DFT results

formula; space group; method; density of electronic states g(E) within roughly 0.4 eV on either side of the Fermi level [states/eV per atom]
Zr3InN2; No. 194; DFT-r2SCAN; 0.463